iron palladium (FePd) (I41/amd), -0.5% biaxial strain in the (001) plane; r2SCAN meta-GGA; wavenumber of the lowest-lying optical phonon at the Brillouin zone centre (negative if imaginary): -243.1 cm^-1
CaAuPdGe2 (I-4m2); HSE06 hybrid DFT; wavenumber of the lowest-lying optical phonon at the Brillouin zone centre (negative if imaginary): 31.07 cm^-1
Nb2TaIr (P42/mmc); DFT (PBEsol); wavenumber of the lowest-lying optical phonon at the Brillouin zone centre (negative if imaginary): 95.63 cm^-1; ρab (phonon-limited, 300 K): 35.01 uOhm cm; phonon-limited resistivity along the c axis at 300 K: 35.16 uOhm cm; electron-phonon mass enhancement parameter λ: 0.517; mean free path of electrons at 300 K: 4.537 nm
SrSn3Se4 (Cmmm); PET-OMat-S (machine-learned potential); wavenumber of the lowest-lying optical phonon at the Brillouin zone centre (negative if imaginary): -60.20 cm^-1
Ca5Se4Te (I4/m), -3% biaxial strain in the (001) plane; DFT (PBEsol); wavenumber of the lowest-lying optical phonon at the Brillouin zone centre (negative if imaginary): 68.87 cm^-1; direction-averaged optical dielectric constant: 6.256; long-wavelength refractive index n∞ averaged over polarisation directions: 2.501; optical birefringence (extraordinary minus ordinary): -0.032
NiAs-type AlAs (P63/mmc), -1% uniaxial strain along [0001]; BEEF-vdW; wavenumber of the lowest-lying optical phonon at the Brillouin zone centre (negative if imaginary): 154.5 cm^-1
Cd2PbS2Te (Imm2), on the lattice of Cd2HgS2Te; DFT (PBEsol); wavenumber of the lowest-lying optical phonon at the Brillouin zone centre (negative if imaginary): -26.29 cm^-1
epsilon-Au3In, -1.5% biaxial strain in the (001) plane; DFT (PBEsol); wavenumber of the lowest-lying optical phonon at the Brillouin zone centre (negative if imaginary): 38.56 cm^-1
CaSiAs2 (I-42d); PET-OMAD-S (machine-learned potential); wavenumber of the lowest-lying optical phonon at the Brillouin zone centre (negative if imaginary): 41.78 cm^-1
AgCu2InSe4 (I-42m), on the lattice of AgCd2InSe4; r2SCAN meta-GGA; wavenumber of the lowest-lying optical phonon at the Brillouin zone centre (negative if imaginary): 52.81 cm^-1
Tl2LiYI6 (Fm-3m); DFT (PBEsol); wavenumber of the lowest-lying optical phonon at the Brillouin zone centre (negative if imaginary): -41.93 cm^-1
CaZnO2 (Cmcm); r2SCAN meta-GGA; wavenumber of the lowest-lying optical phonon at the Brillouin zone centre (negative if imaginary): -55.57 cm^-1; direction-averaged optical dielectric constant: 3.906; long-wavelength refractive index n∞ averaged over polarisation directions: 1.976
LuAuSi (P63/mmc); DFT (PBEsol); wavenumber of the lowest-lying optical phonon at the Brillouin zone centre (negative if imaginary): -103.3 cm^-1
Au3VSSe3 (R3m); DFT-LDA; wavenumber of the lowest-lying optical phonon at the Brillouin zone centre (negative if imaginary): 22.18 cm^-1
La2InFeO6 (R-3), on the lattice of La2GaFeO6; r2SCAN meta-GGA; wavenumber of the lowest-lying optical phonon at the Brillouin zone centre (negative if imaginary): -58.11 cm^-1
Mg2Cd2S3Te (R3m); PET-OMat-S (machine-learned potential); wavenumber of the lowest-lying optical phonon at the Brillouin zone centre (negative if imaginary): 31.90 cm^-1